First-principles data

We ran r2SCAN meta-GGA on Ba2PtCuAl4 (space group Amm2) and found that its formation energy is -0.58 eV per atom.
We ran r2SCAN meta-GGA on CaIr<sub>4</sub>In<sub>2</sub>Ge<sub>4</sub> (space group I-42m) and found that its formation energy is -0.53 eV per atom.
We ran r²SCAN+rVV10 on XeF<sub>2</sub> (space group I4/mmm) and found that its formation energy is -0.70 eV per atom. When it is measured, the formation enthalpy is -164 kJ/mol, or -0.5666 eV/atom (solid, 298 K).
When NaBi<sub>2</sub>PaS<sub>6</sub> (space group R3) is calculated with r²SCAN+rVV10, the formation energy is -1.05 eV per atom.
When Ba<sub>3</sub>WO<sub>5</sub>I<sub>2</sub> (space group Cmcm) is calculated with r2SCAN meta-GGA, the formation energy is -2.73 eV per atom.
We ran r²SCAN+rVV10 on NbSeI (space group R3m) and found that its formation energy is -0.91 eV per atom.
We ran r2SCAN meta-GGA on Y<sub>3</sub>Cu<sub>2</sub>B<sub>2</sub>N<sub>3</sub> (space group I4/mmm) and found that its formation energy is -1.21 eV per atom.
We ran r2SCAN meta-GGA on La<sub>7</sub>Y (space group P-6m2) and found that its formation energy is 0.03 eV per atom.
We ran r²SCAN+rVV10 on CrTeBr (space group P3m1) and found that its formation energy is -0.74 eV per atom.
We ran r²SCAN+U on Ag2ZnCoF6 (space group P21/c) and found that its formation energy is -1.97 eV per atom.
We ran r2SCAN meta-GGA on MgFePd6 (space group P4/mmm) and found that its formation energy is -0.31 eV per atom.
When La2Ru2Ir3B4 (space group Fmmm) is calculated with r2SCAN meta-GGA, the formation energy is -0.73 eV per atom.
When C<sub>13</sub>H<sub>14</sub>BN<sub>3</sub>O (space group P1) is calculated with r²SCAN+rVV10, the formation energy is -0.08 eV per atom.
When NaCaPuF6 (space group P3) is calculated with r²SCAN+U, the formation energy is -3.95 eV per atom.
We ran r2SCAN meta-GGA on LaYCr<sub>2</sub>C<sub>3</sub> (space group Cm) and found that its formation energy is -0.25 eV per atom.
When ScPd<sub>3</sub>In<sub>2</sub> (space group P4/mmm) is calculated with r2SCAN meta-GGA, the formation energy is -0.72 eV per atom.
We ran r²SCAN+rVV10 on Rb<sub>4</sub>VSe<sub>4</sub> (space group P4<sub>2</sub>/nmc) and found that its formation energy is -1.27 eV per atom.
When Mg<sub>2</sub>Pd<sub>9</sub>As (space group P4/mmm) is calculated with r2SCAN meta-GGA, the formation energy is -0.38 eV per atom.
We ran r2SCAN meta-GGA on Y<sub>4</sub>GeSiS<sub>2</sub> (space group I-4m2) and found that its formation energy is -1.67 eV per atom.
When K<sub>2</sub>LiCuCl<sub>6</sub> (space group P2<sub>1</sub>/c) is calculated with r²SCAN+rVV10, the formation energy is -1.57 eV per atom.
When Ag<sub>2</sub>CdCl<sub>4</sub> (space group I-42m) is calculated with r²SCAN+rVV10, the formation energy is -0.90 eV per atom.
When RhSi<sub>64</sub> (space group P-43m) is calculated with r2SCAN meta-GGA, the formation energy is 0.01 eV per atom.
We ran r²SCAN+rVV10 on TlLa<sub>5</sub>Te<sub>4</sub> (space group I4/m) and found that its formation energy is -1.61 eV per atom.
When PbNb<sub>2</sub>F<sub>11</sub> (space group Ibam) is calculated with r2SCAN meta-GGA, the formation energy is -3.15 eV per atom.
We ran r²SCAN+U on Ac<sub>2</sub>ZnCoO<sub>6</sub> (space group R-3) and found that its formation energy is -2.60 eV per atom.
When CdCoGe<sub>2</sub>O<sub>6</sub> (space group C2/c) is calculated with r²SCAN+U, the formation energy is -1.71 eV per atom.
We ran r2SCAN meta-GGA on Pd<sub>6</sub>PtGa<sub>2</sub> (space group Fmmm) and found that its formation energy is -0.42 eV per atom.
When Tl2CuCdBr6 (space group I4/m) is calculated with r²SCAN+rVV10, the formation energy is -0.79 eV per atom.
We ran r2SCAN meta-GGA on Nb<sub>2</sub>AuB<sub>2</sub> (space group Cmmm) and found that its formation energy is -0.59 eV per atom.
We ran r²SCAN+rVV10 on C16H14MnN8 (space group P21/c) and found that its formation energy is 0.00 eV per atom.
When La<sub>4</sub>MgIn<sub>12</sub> (space group Im-3m) is calculated with r2SCAN meta-GGA, the formation energy is -0.56 eV per atom.
When Sc<sub>3</sub>PdCu<sub>2</sub>Al<sub>3</sub> (space group P-62m) is calculated with r2SCAN meta-GGA, the formation energy is -0.61 eV per atom.